DFT results

| crystal | symmetry | method | result |
|---|---|---|---|
| Cu2SnS3 | Cc | r2SCAN+rVV10 | equilibrium crystal shape (ECS) elongation 1.05; flatness of the Wulff construction 1.04; surface area fraction of the dominant form on the equilibrium crystal shape 31 %; surface energy weighted by Wulff facet area fractions 0.54 J/m2; E_form (5 nm NP) -0.339 eV per atom; degree of sphericity of the equilibrium crystal habit 0.92 |
| W7Mo4Tc2Pb | P4/nmm | r2SCAN+rVV10 | equilibrium crystal shape (ECS) elongation 1; surface area fraction of the dominant form on the equilibrium crystal shape 82 %; surface energy weighted by Wulff facet area fractions 0.98 J/m2 |